Simulation summary

crystal  system  theory  remark  result
amorphous In-Zn oxide (In:Zn = 2:1)  hydroxyl's O at interstitial H (charge +1)  LAK ΔSCF on r2SCAN geometries  a learned potential made the glass; some sites aren't minima in HSE06; some sites include a lasting rearrangement of the glass  O 1s binding energy shift scatter (1σ, 32 sites) 0.34 eV
amorphous In-Ga-Zn oxide (In:Ga:Zn = 1:3:6)  hydroxyl's O at interstitial H (charge -1; with two electrons trapped on metals)  LAK ΔSCF on r2SCAN geometries  a learned potential made the glass; some sites may ionize in a larger cell; some sites include a lasting rearrangement of the glass; most sites are probably less stable than at charge +1  O 1s binding energy shift scatter (1σ, 32 sites) 0.58 eV
a-InGaZnO4 at a low density of 5.53 g/cm³  hydroxyl's O at interstitial H (charge +1)  HSE06 ΔSCF on r2SCAN geometries  a learned potential made the glass; some sites aren't minima in HSE06; some sites include a lasting rearrangement of the glass  O 1s binding energy shift scatter (1σ, 37 sites) 0.46 eV
amorphous In-Zn oxide (In:Zn = 1:5)  O atom (of those within 4 Å) whose 1s level changes most at an O vacancy holding one H (charge -1; with two electrons trapped on metals)  LAK ΔSCF on r2SCAN geometries  not checked against measurements; a learned potential made the glass; most sites may ionize in a larger cell; some sites include a lasting rearrangement of the glass; most sites are probably less stable than at charge +1  O 1s binding energy shift scatter (1σ, 19 sites) 0.30 eV
amorphous mixed oxide of indium, gallium and zinc in the atomic proportions 2:1:2  O atom (of those within 4 Å) whose 1s level changes most at an O vacancy (charge +2)  LAK ΔSCF on r2SCAN geometries  not checked against measurements; a learned potential made the glass; some sites include a lasting rearrangement of the glass  O 1s binding energy shift scatter (1σ, 31 sites) 0.47 eV
amorphous In-Ga-Zn oxide (In:Ga:Zn = 5:1:6)  O atom (of those within 4 Å) whose 1s level changes most at an O vacancy holding one H (charge +1)  r2SCAN ΔSCF  not checked against measurements; a learned potential made the glass; some sites include a lasting rearrangement of the glass  O 1s binding energy shift scatter (1σ, 21 sites) 0.39 eV
amorphous mixed oxide of indium, gallium and zinc in the atomic proportions 1:1:4  O atom (of those within 4 Å) whose 1s level changes most at an O vacancy (charge +2)  LAK ΔSCF on r2SCAN geometries  not checked against measurements; a learned potential made the glass; some sites include a lasting rearrangement of the glass  O 1s binding energy shift scatter (1σ, 24 sites) 0.46 eV
amorphous In-Ga-Zn oxide (In:Ga:Zn = 2:1:3)  O atom (of those within 4 Å) whose 1s level changes most at an O vacancy (charge +2)  HSE06 ΔSCF on r2SCAN geometries  not checked against measurements; a learned potential made the glass; some sites include a lasting rearrangement of the glass  O 1s binding energy shift scatter (1σ, 30 sites) 0.43 eV